DFT results

orthorhombic HgCl2 (space group Pnma); rev-vdW-DF2; calculated density: 5.48 g/cm³; decomposition energy (negative if stable): -85 meV per atom [experiment: density = 5.4 g/cm³ (298 K)]